First-principles data

According to SevenNet-l3i5 (machine-learned potential), Sc3GaO [Pmmm] has a bulk modulus B_0 of 86 GPa.